Calculated properties

Q: What does vdW-DF2 give for a 2D sheet of trigonal HfSeTe (P-3m1, #164) (1L) (remark: doubtful)?
A: The CBM depth below vacuum is 4.9 eV.

Task: estimate the AM05 result for the (110) surface plane of cubic K2NaCrH6 (Fm-3m, #225) (11.4 Å slab).
Answer: CBM depth below vacuum 2.3 eV

Task: estimate the DFT-PBEsol result for the (110) surface plane of tetragonal YbVO4 (I41/amd, #141) (4.9 Å slab).
Answer: CBM depth below vacuum 7.2 eV

Q: What does DFT-HSE06 give for the (100) surface plane of tetragonal ordered Cd0.5Hg0.5S (P-4m2, #115) (10.4 Å slab)?
A: The CBM depth below vacuum is 4.5 eV.

Task: estimate the DFT-r2SCAN result for the (010) surface plane of monoclinic Mg3Se2Te (Cc, #9) (19.4 Å slab).
Answer: CBM depth below vacuum 3.2 eV

Q: What does DFT-PBEsol give for the (010) surface plane of monoclinic LaSbP2 (Cm, #8) (11.9 Å slab)?
A: The CBM depth below vacuum is 4.2 eV.

Task: estimate the r2SCAN+rVV10 result for a 2D sheet of monoclinic ordered MoSe0.5Te1.5 (C2/m, #12) (1L) (remark: doubtful).
Answer: CBM depth below vacuum 3.8 eV

Task: estimate the DFT-r2SCAN result for the (110) surface plane of tetragonal Ga2SiSe (I-42d, #122) (10.0 Å slab).
Answer: CBM depth below vacuum 4.2 eV

Q: What does DFT-PBEsol give for the (10-10) surface plane of trigonal Sr2CdO3 (P-3m1, #164) (15.4 Å slab) (remark: doubtful: the cells may differ in a second way, such as a distortion that only some of them made, so their differences needn't come from the stated change)?
A: The CBM depth below vacuum is 2.2 eV.

Task: estimate the rev-vdW-DF2 result for a 2D sheet of rhombohedral ordered GaSe0.5S0.5 (R3m, #160) (1L) (remark: doubtful).
Answer: CBM depth below vacuum 4.0 eV

Q: What does rMS-RPBEl give for the (001) surface plane of tetragonal PdTeI (P42/mmc, #131) (11.2 Å slab)?
A: The CBM depth below vacuum is 5.2 eV.

Task: estimate the HSE06+D3 result for a 2D sheet of γ′-GaSe (3-layer).
Answer: CBM depth below vacuum 3.7 eV
Measurements on GaSe (phase not stated) find an electron affinity of 3.35 eV.

Q: What does r2SCAN+D3(BJ)-ATM give for the (010) surface plane of monoclinic ordered InP0.8Sb0.2 (Cm, #8) (4.2 Å slab)?
A: The CBM depth below vacuum is 3.5 eV.

Q: What does TASK give for the (10-11) surface plane of 2H-Si (13.2 Å thick hydrogen-passivated film)?
A: The CBM depth below vacuum is 3.4 eV.

Q: What does DFT-r2SCAN give for the (10-11) surface plane of trigonal Tl2CrF6 (P-3m1, #164) (10.4 Å slab)?
A: The CBM depth below vacuum is 6.7 eV.

Q: What does r2SCAN+rVV10 give for the (010) surface of MgCd4Se2Te3 (Cm) (4.5 Å film)?
A: The CBM depth below vacuum is 3.4 eV.

Q: What does DFT-PBEsol give for the (010) surface plane of monoclinic Li2UTe3 (C2/m, #12) (6.4 Å slab)?
A: The CBM depth below vacuum is 4.1 eV.

Task: estimate the DFT (LDA) result for a 2D sheet of monoclinic W4MoS7Se3 (Cm, #8) (2-layer) (remark: doubtful).
Answer: CBM depth below vacuum 4.4 eV

Q: What does rVV10 give for a 2D sheet of monoclinic SnPt3S2Se6 (Pm, #6) (1L) (remark: doubtful)?
A: The CBM depth below vacuum is 4.9 eV.

Q: What does HSE12 give for a (110) film of Cs2In2As2S (about 12 Å thick (on the ordered crystal's own axes), with Tl for the outermost Cs)?
A: The CBM depth below vacuum is 3.1 eV.

Task: estimate the HSEsol result for the (11-20) surface plane of trigonal In2GaPSb2 (P3m1, #156) (6.5 Å slab).
Answer: CBM depth below vacuum 4.4 eV

Task: estimate the HSEsol result for a (010) film of Ga3Al2NP4 (about 8 Å thick (on the ordered crystal's own axes)).
Answer: CBM depth below vacuum 3.9 eV

Task: estimate the MS-PBEl result for the (100) surface plane of tetragonal Ga2BAs3 (I-4m2, #119) (7.5 Å slab).
Answer: CBM depth below vacuum 4.3 eV

Task: estimate the DFT-PBEsol result for the (010) surface of ScBiS2 (C2/c) (5.5 Å film).
Answer: CBM depth below vacuum 4.3 eV